First-principles data

1. Al11FeY (C2/m, #12): r²SCAN bulk modulus B_0 90 GPa
2. MoPRh (Pnma, #62): r²SCAN bulk modulus B_0 254 GPa
3. Ga2Mg3Se6 (R3, #146): r2SCAN+rVV10 bulk modulus B_0 37 GPa
4. C6H12CaMnO12 (C2/c, #15): r2SCAN+U+rVV10 bulk modulus B_0 33 GPa
5. marcasite-type FeP2 (Pnnm): r²SCAN bulk modulus B_0 188 GPa
6. AgF6Zr (P-1, #2): r²SCAN bulk modulus B_0 14 GPa
7. FeNaNbSe3 (P21/m, #11): r²SCAN bulk modulus B_0 43 GPa
8. Sc3Zr3CuTe2 (P-62m): r²SCAN bulk modulus B_0 90 GPa
9. CoNbTe5 (Cmcm): r2SCAN+rVV10 bulk modulus B_0 42 GPa
10. CH3O7PrS (P43, #78): r2SCAN+rVV10 bulk modulus B_0 46 GPa
11. Hf2In3Ti3 (Immm, #71): r²SCAN bulk modulus B_0 102 GPa
12. TiRuP (Pnma): r²SCAN bulk modulus B_0 232 GPa